Compound	Space group	Case	Theory	Remark	Result
TaMn4Al3	P4/mmm	(110) surface, 4.2 Å film	HSE06	-	highest spin magnetic moment among all atomic sites 4.156 μB
Sr2CuFeO3S	P4/nmm	(100) surface, 3.8 Å film	SevenNet-0 (machine-learned potential)	-	surface energy per unit area 0.64 J/m^2
tetragonal La2Nb25C27	I4/mmm, No. 139	dopant pair: middle	PET-OMat-S (machine-learned potential)	-	pairwise interaction energy ΔE_int (positive = repulsive) 0.671 eV
monoclinic CaH2PbO2Br2	Cm, No. 8	-	HSE06	-	calculated widest band gap in the vicinity of the Fermi level 4.201 eV; calculated E_gap (HOMO-LUMO) 4.201 eV
tetragonal MnCoPd2Ni8	I4mm, No. 107	-	MS-B86bl	-	D(E) averaged from about 0.4 eV below to about 0.4 eV above EF 0.941 states/eV per atom; spin polarisation of the electronic states near the Fermi level -58.01 %; highest spin magnetic moment among all atomic sites 3.652 μB
tetragonal Li2CN2 (lithium cyanamide)	I4/mmm, No. 139	(100) surface plane, film thickness 7.3 Å	r2SCAN	-	E_vac − E_CBM 1.02 eV
In2PSb	P3m1	neutral In-on-P antisite (site 2 of 3), 36-atom cell	HSE06	doubtful: the moment doesn't fit the electron count, so bands are partly filled on this k-mesh	calculated E_gap (HOMO-LUMO) 0.000 eV; net magnetic moment of the simulation cell (spin only) 1 μB; highest spin magnetic moment among all atomic sites 0.133 μB
cubic FeIr3	Pm-3m, No. 221	Ge(Fe), 1/8 substitution	PBEsol+DMFT	-	maximum long-time d-shell magnetic moment in the paramagnetic phase 1.583 μB; maximum equal-time d-shell moment 2.315 μB
trigonal TiB2 (titanium diboride)	P-3m1, No. 164	Mn(Ti), 1/18 substitution	r2SCAN	-	substitution energy E_sub 3.01 eV
orthorhombic Zr2PdSi2(100) surface	Immm, No. 71	film thickness 5.7 Å	SG4	doubtful: it includes the strain energy of another functional's geometry	surface energy per unit area 2.38 J/m^2
tetragonal PdCuSn(001) surface	I4/mmm, No. 139	film thickness 13.5 Å	r2SCAN	-	average nearest-neighbour interatomic distance 2.665 Å; geometric slab thickness excluding atomic radii 11.05 Å; shortest interatomic distance 2.623 Å
rhombohedral Ta2W3S9Se	R3m, No. 160	neutral V(W) (site 3 of 3), 45-site supercell, all Δμ = 0 relative to the elemental phases	optB88-vdW	doubtful: it includes the strain energy of another functional's geometry	formation energy E_f 5.35 eV